We ran r2SCAN with half a core hole on an O atom (neighbours Ga at 1.77 Å (which has 4 O), Ga at 1.86 Å (4 O), In at 2.10 Å (5 O); 3.3 Å from the defect) at an O vacancy (charge +2; the missing O was bonded to 1 In and 2 Ga; nearest metals Ga at 2.1 Å, In at 2.2 Å, Ga at 2.4 Å, Zn at 3.0 Å and Ga at 3.0 Å) in InGaZnO4 quenched into the amorphous state at 270 K ps⁻¹ (remark: such values missed their lab check; a learned potential made the glass; includes a lasting rearrangement of the glass) and found that its O K-edge onset energy relative to that of the same atom in the defect-free cell is -0.15 eV and its O K-edge XAS spectral centroid relative to that of the same atom in the absence of the defect is -0.06 eV.